Calculated properties

SrCr₃Si in Pmmn by r²SCAN → formation enthalpy -0.18 eV atom⁻¹
SrC₂ in P2 by GGA-PBEsol → formation energy ΔEcp relative to the most competing phases 128 meV per atom